Computed values

Task: estimate the LAK ΔSCF on r2SCAN geometries result for an O atom (neighbours Zn at 1.97 Å (which has 4 O), Zn at 1.97 Å (4 O), Zn at 2.03 Å (5 O), In at 2.26 Å (6 O); 3.99 Å from the defect) at an O vacancy holding one H (charge -1; as H on metal; the missing O was bonded to 4 In; nearest metals In at 1.5 Å, In at 2.1 Å, In at 2.2 Å, In at 2.5 Å and Zn at 3.7 Å) in amorphous oxide with a metal composition of In:Ga:Zn = 5:1:6 (remark: not checked against measurements; a learned potential made the glass; it may ionize in a larger cell; metals trap two of the electrons, and in HSE06 such forms are almost never as stable as charge +1; without the cell's charged background, about 0.2 eV higher per unit of positive charge).
Answer: EB(O 1s) − ⟨EB(O 1s, defect-free film)⟩ -0.21 eV

Q: What does LAK on r2SCAN geometries give for an O atom (bonded to 3 Ga; 3.39 Å from the defect) at an O vacancy with one H 2.4 Å away (charge -1; as H on metal; the missing O was bonded to 4 Ga; the metals nearest to the vacant site are Ga at 1.2 Å, Ga at 1.5 Å, Ga at 3.2 Å, Ga at 3.4 Å and Ga at 3.4 Å) in a-Ga₂O₃ (remark: such values missed their lab check; a learned potential made the glass; metals trap two of the electrons)?
A: The ¹⁷O NMR quadrupolar coupling parameter C_Q is 4.45 MHz.

Q: What does HSE give for F on O's site next to a vacancy of Ge in α-quartz GeO2 (P3121) (charge 0, spin 1/2, about C1 symmetry, nucleus: Ge with 4 O at 1.74 to 1.77 Å, 1.77 Å from the atom with the most spin)?
A: The ⁷³Ge quadrupolar coupling constant is 5.52 MHz, the asymmetry parameter of the electric-field-gradient (EFG) tensor is 0.32, the atomic spin population (Voronoi partitioning) is -0.005 electrons, the net s-electron spin within the atom's projector augmented-wave sphere is -0.008 electrons, the PAW-sphere p spin population of the atom is -0.012 electrons and the d-orbital spin population in the atom's PAW sphere is 0.008 electrons.

Q: What does collision-limit rate theory on ωB97M-V//ωB97X-D3(BJ) give for the gas-phase formation of WH₄(O) and HCl from WH₃(O)Cl and H₂ by protonolysis (remark: this method missed its lab check on rates; no saddle was found, and the real rate may be far lower)?
A: The log10 of an upper bound on the high-pressure-limit rate coefficient in cm³ molecule⁻¹ s⁻¹ at 100 °C is -33.1, the log10 of an upper bound on the high-pressure-limit rate coefficient in cm³ molecule⁻¹ s⁻¹ at 200 °C is -27.8, the log10 of an upper bound on the high-pressure-limit rate coefficient in cm³ molecule⁻¹ s⁻¹ at 300 °C is -24.3 and the log10 of an upper bound on the high-pressure-limit rate coefficient in cm³ molecule⁻¹ s⁻¹ at 400 °C is -21.9.

Task: estimate the r²SCAN result for Osᵢ migration in palladium silicide (Pd₂Si) (No. 189) (remark: not checked against measurements; the whole cell distorts, so it may depend on the cell's size).
Answer: migration energy in the (001) plane 2.44 eV, activation energy for migration in three dimensions 3.23 eV, formation energy of the highest transition state for Os migration, referenced to bulk Os 4.10 eV and migration barrier for purely interstitial diffusion, without occupying a host lattice site 3.04 eV

Q: What does transition-state theory on RPBE give for an isolated Ni adatom on Co(0001) under 3% biaxial tensile strain (remark: not checked against measurements; only a scale, as the barrier is under 3 kT)?
A: The single-path hopping rate in the most favorable direction at 400 °C is 1.9e+11 s⁻¹.

Task: estimate the DD-PBE0 on HSE06 geometries result for Na on Mg's site next to interstitial H in MgO (Fm-3m) (charge -1, spin 1/2, about C3v symmetry, nucleus: H with 1 Na at 1.84 Å, 3 Mg at 1.86 Å and 4 O at 1.95 to 2.00 Å, part of the defect and with the most spin) (remark: this charge is never the stable one).
Answer: isotropic ¹H HFCC a_iso 1285 MHz, ¹H anisotropic hyperfine constant b (A∥ = a + 2b) -0.19 MHz and atomic spin population (Voronoi partitioning) 0.550 electrons

Task: estimate the LAK on r2SCAN geometries result for an O atom (bonded to 1 Ga and 2 Zn; 3.24 Å from the defect) at interstitial H (charge +1; as a hydroxyl; nearest metals Zn at 2.4 Å, In at 2.5 Å, Zn at 2.5 Å, In at 2.6 Å and Zn at 2.7 Å) in amorphous oxide with a metal composition of In:Ga:Zn = 1:1:4 (remark: such values missed their lab check; a learned potential made the glass; includes a lasting rearrangement of the glass).
Answer: ¹⁷O NMR quadrupolar coupling parameter C_Q 4.48 MHz

Task: estimate the HSE result for the La_Hf-Si_Hf complex in monoclinic hafnia (No. 14) (charge 0, spin 1/2, about C1 symmetry, nucleus: La with 7 O at 2.22 to 2.60 Å, part of the defect, 4.41 Å from the atom with the most spin) (remark: a lower, rearranged state exists; the isotropic part lacks core polarization).
Answer: lanthanum-139 principal hyperfine constant closest to zero 26.0 MHz, middle eigenvalue of the ¹³⁹La hyperfine interaction tensor (ordered by absolute value) 26.4 MHz and largest-magnitude principal value of the ¹³⁹La hyperfine tensor 55.1 MHz

Task: estimate the r²SCAN result for Cu substituted for Mo at the coincidence heterointerface between (110)-oriented tetragonal MoSi₂ and (0001)-oriented β-Si₃N₄ (A = 0.53 nm² per solute, coincidence lattice of 3:1 surface meshes, azimuthal rotation 29.9°, Si₃N₄ strained by 3.1% and 2.8%) (remark: this method missed its lab check; an idealized interface, with no sites tried inside the Si3N4; the fracture surfaces are metastable).
Answer: solute-induced change in the work of separation per solute atom in the Rice-Wang model, solute on the MoSi₂ side after fracture (negative = embrittling) 0.46 eV and segregation-induced change in W_sep per unit area (solute staying on the MoSi₂ fracture surface) 0.14 J/m^2

Q: What does LAK with a full core hole on r2SCAN geometries give for the O atom (of those within 4 Å) whose 1s level changes most at an O vacancy (charge +2) in amorphous oxide with a metal composition of In:Ga:Zn = 1:1:2 (remark: such values missed their lab check; a learned potential made the glass; some sites aren't minima in HSE06; most sites include a lasting rearrangement of the glass)?
A: The O K-edge XAS centroid shift std. dev. (1σ, 35 sites) is 0.24 eV, the ⟨ΔE_centroid⟩ (O K-edge XAS, same atom with defect minus without, mean over the 3 sites bonded to 1 Ga and 2 Zn) is 0.08 eV, the ⟨ΔE_centroid⟩ (O K-edge XAS, same atom with defect minus without, mean over the 5 sites bonded to 1 Ga and 3 Zn) is -0.17 eV, the ⟨ΔE_centroid⟩ (O K-edge XAS, same atom with defect minus without, mean over the 3 sites bonded to 2 In and 2 Zn) is -0.16 eV, the site-matched ΔEc of the O K edge relative to the pristine host, averaged over 3 sites bonded to 1 In, 1 Ga and 1 Zn is 0.04 eV and the site-matched ΔEc of the O K edge relative to the pristine host, averaged over 5 sites bonded to 1 In, 1 Ga and 2 Zn is 0.10 eV.

Q: What does HSE06 ΔSCF on r2SCAN+rVV10 geometries give for an O atom (bonded to C, and to Si of the surface) of intact adsorbed acetic acid on adsorbate-free β-Si₃N₄(101̄0) (coverage = 0.76/nm2) (remark: not checked against measurements; at best metastable, as a reacted form is lower; a bond of the surface opens)?
A: The O 1s core-electron binding energy shift (ΔCEBE) relative to O bound to C in an isolated AcOH molecule is -1.30 eV.

Q: What does rev-vdW-DF2 give for single H atom adsorbed on Mo(321) with 1.8 preadsorbed C6H5CH2CH3 per nm² (1.67 nm² cell, PhEt: ethylbenzene) (remark: this method missed its lab check on clean surfaces; the clean surface's cell may differ in width)?
A: The ΔE_ads relative to the clean surface (positive = weaker adsorption) is 0.02 eV.

Q: What does a collision-limit estimate on r2SCAN-D4//PBE0-D3(BJ) with Lindemann falloff give for the gas-phase reaction CHCCHCCO → CHCCHC + CO (remark: not checked against measurements; a species has a lower, rearranged form; the products need a change of spin)?
A: The common logarithm of an upper bound to k in s⁻¹ at 300 °C, N₂ bath gas at 100 Pa is -18.8.

Task: estimate the HSE result for In on Al's site near the interface of amorphous Al2O3 on amorphous InGa3Zn2O8 (1.4 Å into the amorphous Al2O3 from interface 1, at a site bonded to 4 O) (remark: one site in one model).
Answer: net spin moment of the cell at charge 0 0.00 μB, length of the shortest bond formed by the In atom, with O, charge state 0 2.007 Å and intrinsic atomic orbital charge, In atom, q = 0 1.33 e

Task: estimate the G0W0@ωB97X-D3(BJ)//ωB97X-D3(BJ) result for gaseous Si(OMe)(OEt) (name: ethoxo(methoxo)silicon) (remark: not checked against measurements).
Answer: binding energy of occupied level 14 counted down from the HOMO, degenerate levels counted once 20.7 eV, binding energy of occupied level 15 counted down from the HOMO, degenerate levels counted once 22.7 eV, binding energy of occupied level 16 counted down from the HOMO, degenerate levels counted once 24.2 eV, binding energy of occupied level 17 counted down from the HOMO, degenerate levels counted once 30.8 eV and binding energy of occupied level 18 counted down from the HOMO, degenerate levels counted once 31.4 eV